tetragonal WRu₂Zn (110) (P4/mmm), 8.6 Å film / optB88-vdW / density of states within about 0.2 eV of the Fermi level 0.660 states/eV per atom